## MgSc2Al9 in P4/mmm, neutral Al-on-Mg antisite, 48-atom cell, from the pure elements
PET-MAD-S 1.6 (machine-learned potential) results
formation energy E_f: 0.10 eV